compound, symmetry, functional, average distance between Ba and its 5 nearest neighbours [Å], average distance between Sr and its 5 nearest neighbours [Å]
IrSrBa2O6, C2/m, HSE06, 2.770, 2.410